First-principles data

We ran TASK on vacant O site near the boundary between non-crystalline La₂O₃ and non-crystalline HfO₂ (3-coordinated site (all Hf) in amorphous HfO₂, 3.2 Å away from interface 2) (remark: one site in one model; the glass itself may hold the carrier; the same calculation in HSE06 missed its lab check) and found that its transition level above valence band of amorphous La2O3 (0/-1) is 4.05 eV and its transition level above valence band of amorphous La2O3 (-1/-2) is 4.08 eV.

When O vacancy with added N near the amorphous La₂O₃/amorphous SiO₂ interface (a-La₂O₃ side of interface 1, d = 1.8 Å) is calculated with DFT-r2SCAN (remark: one site in one model; a metastable level in HSE06; the passivant doesn't stay bonded at the defect; includes a wider rearrangement of the stack; an unsure charge correction; the same calculation in HSE06 missed its lab check), the transition level above valence band of amorphous La2O3 (+3/+2) is 1.36 eV.